r2SCAN+rVV10 gives Eu2AsSe (P4/mmm) a relative area of the {001} form in the equilibrium morphology of 33 %.